Calculated properties

We ran optB88-vdW on rev-vdW-DF2 geometries on an ordered monolayer of the carboxylic acid C12H25NO2 (R-COOH → RCOO* + H*, R = 11-aminoundecyl, H* on a surface anion) on bare rutile TiO2(110) (3.49 molecules per nm², 2 per cell) (remark: this kind of calculation missed its lab check; sensitive to the slab's thickness; such changes were mostly too negative; protons moved, so the layer isn't quite the equation's product) and found that its surface-dipole contribution to the work function change on coating (vacuum-level step, no band bending) is -2.48 eV.
We ran optB88-vdW on rev-vdW-DF2 geometries on an ordered monolayer of the silanetriol C2H8O3Si (O-H* + R-Si(OH)3 → O-Si(OH)2R* + H2O, R = ethyl) on 4H-SiC(0001), with one OH on each top Si atom (3.49 molecules per nm², 2 per cell) (remark: this kind of calculation missed its lab check; on the hexagonally stacked one of this polytype's two terraces; such changes were mostly too negative; the silanes aren't cross-linked; the uncoated slab has two close forms, which differ in work function) and found that its surface-dipole contribution to the work function change on coating (vacuum-level step, no band bending) is 0.51 eV.
When an ordered monolayer of the sulfonic acid C4H10O3S (R-SO3H → RSO3* + H*, R = butyl, H* on a surface anion) on unfunctionalized AlN(10-10) (2.59 molecules per nm², 2 per cell) is calculated with optB88-vdW on rev-vdW-DF2 geometries (remark: this kind of calculation missed its lab check; such changes were mostly too negative), the surface-dipole contribution to the work function change on coating (vacuum-level step, no band bending) is -0.37 eV.
When an ordered monolayer of the alkyne C20H38 (R-C≡CH → RCC* + ½ H2, R = octadecyl) on adsorbate-free Ag(111) surface (5.56 molecules per nm², 2 per cell) is calculated with r2SCAN+rVV10 on rev-vdW-DF2 geometries (remark: this kind of calculation missed its lab check; such changes were mostly too negative), the Φ_coated − Φ_uncoated is -1.65 eV.
When an ordered monolayer of the amine C12H27N (R-NH2 → RNH2*, R = dodecyl) on adsorbate-free Ta(110) surface (4.35 molecules per nm², 1 per cell) is calculated with r2SCAN+rVV10 on rev-vdW-DF2 geometries (remark: this kind of calculation missed its lab check; such changes were mostly too negative), the Φ_coated − Φ_uncoated is -3.04 eV.
When an ordered monolayer of the sulfonic acid C8H18O3S (R-SO3H → RSO3* + ½ H2, R = octyl) on adsorbate-free Ni(111) surface (4.81 molecules per nm², 1 per cell) is calculated with r2SCAN+rVV10 on rev-vdW-DF2 geometries (remark: this kind of calculation missed its lab check; such changes were mostly too negative), the Φ_coated − Φ_uncoated is -0.51 eV.
When an ordered monolayer of the alcohol C10H5F17O (R-OH → RO* + H*, R = 1H,1H,2H,2H-perfluorodecyl, H* on a surface anion) on clean hexagonal La2O3(0001) (2.49 molecules per nm², 1 per cell) is calculated with rev-vdW-DF2 (remark: this kind of calculation missed its lab check; such changes were mostly too negative; includes a rearrangement of the surface), the surface-dipole contribution to the work function change on coating (vacuum-level step, no band bending) is -1.10 eV.
When an ordered monolayer of the aminosilane C14H16F17NSi (O-H* + R-SiMe2(NMe2) → O-SiMe2R* + HNMe2, R = 1H,1H,2H,2H-perfluorodecyl) on hydroxylated wurtzite ZnO(0001), with 5.6 bridging OH per nm² (2.77 molecules per nm², 1 per cell) is calculated with optB88-vdW on rev-vdW-DF2 geometries (remark: this kind of calculation missed its lab check; the polar slab has an unscreened field; such changes were mostly too negative), the surface-dipole contribution to the work function change on coating (vacuum-level step, no band bending) is 1.84 eV.
We ran BEEF-vdW on rev-vdW-DF2 geometries on an ordered monolayer of the alcohol C10H5F17O (R-OH → RO* + H*, R = 1H,1H,2H,2H-perfluorodecyl, H* on a surface anion) on bare tetragonal SrTiO3(001), SrO-ended (1.65 molecules per nm², 1 per cell) (remark: this kind of calculation missed its lab check; such changes were mostly too negative) and found that its surface-dipole contribution to the work function change on coating (vacuum-level step, no band bending) is 0.42 eV.
We ran optB88-vdW on rev-vdW-DF2 geometries on an ordered monolayer of the alcohol C4H10O (R-OH → RO* + ½ H2, R = butyl) on adsorbate-free Au(111) surface (4.58 molecules per nm², 1 per cell) (remark: this kind of calculation missed its lab check; such changes were mostly too negative; noisy by about 0.05 eV; without the herringbone reconstruction) and found that its Φ_coated − Φ_uncoated is -0.87 eV.
We ran r2SCAN+rVV10 on rev-vdW-DF2 geometries on an ordered monolayer of the thiol C11H25NS (R-SH → RS* + ½ H2, R = 11-aminoundecyl) on adsorbate-free Co(0001) surface (3.81 molecules per nm², 1 per cell) (remark: this kind of calculation missed its lab check; such changes were mostly too negative) and found that its Φ_coated − Φ_uncoated is -2.15 eV.
We ran rev-vdW-DF2 on an ordered monolayer of the phosphonic acid C18H39O3P (R-PO(OH)2 → RPO3H* + H*, R = octadecyl, H* on a surface anion) on clean β-Ga2O3(010) slab (1.46 molecules per nm², 1 per cell) (remark: this kind of calculation missed its lab check; such changes were mostly too negative; protons moved, so the layer isn't quite the equation's product) and found that its surface-dipole contribution to the work function change on coating (vacuum-level step, no band bending) is -0.38 eV.
We ran BEEF-vdW on rev-vdW-DF2 geometries on an ordered monolayer of the carboxylic acid C7H5F9O2 (R-COOH → RCOO* + H*, R = 1H,1H,2H,2H-perfluorohexyl, H* on a surface anion) on bare rutile SnO2(110) (1.86 molecules per nm², 2 per cell) (remark: this kind of calculation missed its lab check; sensitive to the slab's thickness; such changes were mostly too negative) and found that its surface-dipole contribution to the work function change on coating (vacuum-level step, no band bending) is -1.48 eV.
When an ordered monolayer of the alkyne C10H18 (R-C≡CH → RCC* + ½ H2, R = octyl) on adsorbate-free Ir(111) surface (5.24 molecules per nm², 1 per cell) is calculated with r2SCAN+rVV10 on rev-vdW-DF2 geometries (remark: this kind of calculation missed its lab check; such changes were mostly too negative), the Φ_coated − Φ_uncoated is -2.67 eV.
We ran BEEF-vdW on rev-vdW-DF2 geometries on an ordered monolayer of the phosphonic acid C6H2F5O3P (R-PO(OH)2 → RPO3H* + H*, R = pentafluorophenyl, H* on a surface anion) on bare m-HfO2(001) surface (1.9 molecules per nm², 1 per cell) (remark: this kind of calculation missed its lab check; such changes were mostly too negative; the surface may rebuild to a lower form; protons moved, so the layer isn't quite the equation's product; includes a rearrangement of the surface; the reference surface relaxed to a lower form) and found that its surface-dipole contribution to the work function change on coating (vacuum-level step, no band bending) is -1.12 eV.
When an ordered monolayer of the phosphonic acid C4H11O3P (R-PO(OH)2 → RPO3H* + ½ H2, R = butyl) on unfunctionalized RuAl(110) (3.99 molecules per nm², 1 per cell) is calculated with BEEF-vdW on rev-vdW-DF2 geometries (remark: this kind of calculation missed its lab check; r2SCAN+rVV10's magnetism here may be an artefact; such changes were mostly too negative), the Φ_coated − Φ_uncoated is -0.95 eV.
We ran BEEF-vdW on rev-vdW-DF2 geometries on an ordered monolayer of the amine C8H19N (R-NH2 → RNH2*, R = octyl) on unfunctionalized GaN(10-10) (3.04 molecules per nm², 1 per cell) (remark: this kind of calculation missed its lab check; such changes were mostly too negative; protons moved, so the layer isn't quite the equation's product) and found that its surface-dipole contribution to the work function change on coating (vacuum-level step, no band bending) is -0.65 eV.
We ran rev-vdW-DF2 on an ordered monolayer of the amine C12H27N (R-NH2 → RNH2*, R = dodecyl) on bare WC(0001), ending in W (4.55 molecules per nm², 1 per cell) (remark: this kind of calculation missed its lab check; such changes were mostly too negative) and found that its Φ_coated − Φ_uncoated is -2.80 eV.
When an ordered monolayer of the alcohol C8H18O (R-OH → RO* + ½ H2, R = octyl) on adsorbate-free Mo(110) surface (4.77 molecules per nm², 1 per cell) is calculated with r2SCAN+rVV10 on rev-vdW-DF2 geometries (remark: this kind of calculation missed its lab check; such changes were mostly too negative), the Φ_coated − Φ_uncoated is -2.19 eV.
When an ordered monolayer of the carboxylic acid C11H5F17O2 (R-COOH → RCOO* + ½ H2, R = 1H,1H,2H,2H-perfluorodecyl) on adsorbate-free Al(111) surface (2.42 molecules per nm², 1 per cell) is calculated with rev-vdW-DF2 (remark: this kind of calculation missed its lab check; such changes were mostly too negative; a thicker slab binds a little more weakly), the Φ_coated − Φ_uncoated is -0.71 eV.
We ran BEEF-vdW on rev-vdW-DF2 geometries on an ordered monolayer of the amine C8H19N (R-NH2 → RNH2*, R = octyl) on bare Ti(0001) (4.49 molecules per nm², 1 per cell) (remark: this kind of calculation missed its lab check; r2SCAN+rVV10's magnetism here may be an artefact; such changes were mostly too negative; without spin, though the layer may be magnetic) and found that its Φ_coated − Φ_uncoated is -2.67 eV.
When an ordered monolayer of the carboxylic acid C12H22O2 (R-COOH → RCOO* + ½ H2, R = undec-10-enyl) on adsorbate-free W(110) surface (4.72 molecules per nm², 1 per cell) is calculated with BEEF-vdW on rev-vdW-DF2 geometries (remark: this kind of calculation missed its lab check; such changes were mostly too negative; a carboxylate has bent over, and binds through its carbon too), the Φ_coated − Φ_uncoated is -0.69 eV.
We ran optB88-vdW on rev-vdW-DF2 geometries on an ordered monolayer of the phosphonic acid C11H26NO3P (R-PO(OH)2 → RPO3H* + ½ H2, R = 11-aminoundecyl) on adsorbate-free Rh(111) surface (4.6 molecules per nm², 2 per cell) (remark: this kind of calculation missed its lab check; such changes were mostly too negative; noisy by about 0.05 eV) and found that its Φ_coated − Φ_uncoated is -1.58 eV.
We ran r2SCAN+rVV10 on rev-vdW-DF2 geometries on an ordered monolayer of the sulfonic acid C4H10O3S (R-SO3H → RSO3* + ½ H2, R = butyl) on adsorbate-free Cu(100) surface (4.51 molecules per nm², 2 per cell) (remark: this kind of calculation missed its lab check; such changes were mostly too negative) and found that its Φ_coated − Φ_uncoated is -1.23 eV.
We ran optB88-vdW on rev-vdW-DF2 geometries on an ordered monolayer of the alcohol C8H18O (R-OH → RO* + H*, R = octyl, H* on a surface anion) on bare m-ZrO2(001) surface (3.73 molecules per nm², 1 per cell) (remark: this kind of calculation missed its lab check; such changes were mostly too negative; the surface may rebuild to a lower form) and found that its surface-dipole contribution to the work function change on coating (vacuum-level step, no band bending) is -1.17 eV.
When an ordered monolayer of the alkyne C12H5F17 (R-C≡CH → RCC* + ½ H2, R = 1H,1H,2H,2H-perfluorodecyl) on unfunctionalized TiN(100) (2.8 molecules per nm², 1 per cell) is calculated with r2SCAN+rVV10 on rev-vdW-DF2 geometries (remark: this kind of calculation missed its lab check; such changes were mostly too negative), the Φ_coated − Φ_uncoated is 1.65 eV.
When an ordered monolayer of the carboxylic acid C8H8O2 (R-COOH → RCOO* + ½ H2, R = benzyl) on adsorbate-free Ru(0001) surface (3.97 molecules per nm², 2 per cell) is calculated with optB88-vdW on rev-vdW-DF2 geometries (remark: this kind of calculation missed its lab check; such changes were mostly too negative; noisy by about 0.05 eV), the Φ_coated − Φ_uncoated is -1.29 eV.